Crystal; Space group; Method; Calculated E_gap [eV]
spinel MgFe2O4; -; r2SCAN+U; 2.0
Ba3Ca2Si2N6; C2/c; DFT-HSE06; 2.7
CdCN2; R-3m; DD-r2SCANH with spin-orbit coupling; 4.5
ordered Mg0.25Cd0.5Zn0.25Te; I-42m; DFT-r2SCAN; 1.7
Ag2ZnSiTe4; I-42m; DFT-HSE06; 1.0
Ca5Zr3F22; P21212; DFT-HSE06; 7.8
In6WO12; R-3; DFT-HSE06; 3.7
Ti4Al2CO; Pmma; DFT-r2SCAN; 0.0